Computed values

Q: What does r2SCAN give for Cu6SnWSe8 (F-43m)?
A: The clamped-ion dielectric permittivity ε(∞) is 9.23, the lattice contribution to the permittivity ε_latt is 1.36, the refractive index n is 3.04, the double refraction is 0.000, the normal-incidence reflectance below the band gap is 0.255 and the electronic part of the polarisability (αel) is 63.0 Å³ per formula unit.